First-principles data

Mg2Si2PSbAs2 (C2) | r2SCAN | lattice constant a 12.19 Å | lattice constant b 5.976 Å | lattice constant c 6.011 Å | density 3.490 g/cm³ | mean distance to the nearest neighbour 2.395 Å | β of the conventional cell 117.7 °
Al2Cu2SeS3 (C2) | HSE06 | lowest optical phonon at the zone centre (negative if imaginary) 73.20 cm⁻¹
LiRb2TeF (P4/mmm) | PBEsol | mean electron effective mass 0.29 m_e
CsKNa2S2 (P4mm) | HSE06 | lattice constant a 4.708 Å | lattice constant c 7.713 Å | density 2.741 g/cm³ | mean distance to the nearest neighbour 3.030 Å